DFT results

| Formula | Symmetry | Theory | Remark | Wavenumber of the highest-lying longitudinal polar phonon [cm⁻¹] |
|---|---|---|---|---|
| NaInW₂O₈ | P2/c | r2SCAN | - | 990 |
| ordered Cd₀.₅Zn₀.₅Se | R3m | r2SCAN and r2SCAN+rVV10 | - | 240 |
| Mn₃Ga₂O₈ | C2/m | r2SCAN+U and HSE06 | - | 819 |
| Mg₂(SO₃)(SO₄) | P1̄ | r2SCAN | - | 1300 |
| K₂SeBr₆ | P4/mnc | r2SCAN and r2SCAN+rVV10 | has imaginary modes | 252 |
| CaPS₄ | P1̄ | r2SCAN and r2SCAN+rVV10 | - | 651 |
| NbOF3 | P212121 | r2SCAN | - | 1008 |
| Ag3AuTe2 | I4132 | r2SCAN | - | 180 |
| KNd₂CuS₄ | Cmcm | r2SCAN | - | 326 |
| CuSbS3 | R-3 | r2SCAN and r2SCAN+rVV10 | - | 337 |
| La2Zr2O7 | Cmc21 | r2SCAN | - | 771 |
| WO2F2 | Cmcm | r2SCAN and r2SCAN+rVV10 | - | 1005 |
| La₁₀S₁₉ | P4₂/n | r2SCAN | - | 410 |
| La₂Ta₂O₇F₂ | C2/m | r2SCAN | - | 965 |
| SrSnF₆ | Fm3̄m | r2SCAN | has imaginary modes | 623 |
| Ca₃SiO₄Br₂ | P1̄ | r2SCAN | - | 977 |
| MgScO(BO3) | Pnma | r2SCAN | - | 1428 |
| (H₃O)₂ZrF₆ | C2/c | r2SCAN and r2SCAN+rVV10 | - | 3122 |
| Li₈Nb₂O₉ | P1̄ | r2SCAN | - | 830 |
| CsK₂CoO₂ | I4/mmm | r2SCAN and HSE06 | - | 786 |
| C₁₂H₆N₂O₄Pb | Pmn2₁ | r2SCAN and r2SCAN+rVV10 | - | 3231 |
| CaY2HfO6 | R3 | r2SCAN | - | 652 |
| ScBr₃ | R3̄ | r2SCAN and r2SCAN+rVV10 | - | 325 |
| Rb2Te2 | P-62m | r2SCAN and r2SCAN+rVV10 | - | 112 |